When cleavage fracture on a (100) plane decorated with Si_Mo substitutional defects in cubic molybdenum (space group Im-3m) (Γ_Si = 2.52 nm⁻² (1 per 4 primitive 2D cells), cell charge q = 0, cleaved between atomic planes spaced by 1.58 Å) is calculated with PBEsol on rescaled r2SCAN geometries (remark: not checked against measurements; may be of another magnetic state), the change in rigid work of separation per Si atom relative to the pure crystal is -1.43 eV, the peak cohesive stress in unrelaxed cleavage, approximated by the stress at r2SCAN's peak-stress opening is 41.0 GPa and the peak traction change Δσ_max/σ_max,0 relative to the pure crystal (estimated at the r²SCAN peak opening) is -2.9 %. When cleavage through a sheet of Si on Cu sites in the (100) plane of Cu (space group Fm-3m) (3.92 Si per nm² or 1 per 4 primitive cells of the plane, neutral cell, cut between atomic planes 1.79 Å apart) is calculated with r2SCAN+rVV10 on r2SCAN geometries (remark: not checked against measurements), the change in rigid work of separation per Si atom relative to the pure crystal is -0.29 eV, the peak cohesive stress in unrelaxed cleavage, approximated by the stress at r2SCAN's peak-stress opening is 24.6 GPa and the peak traction change Δσ_max/σ_max,0 relative to the pure crystal (estimated at the r²SCAN peak opening) is -2.7 %.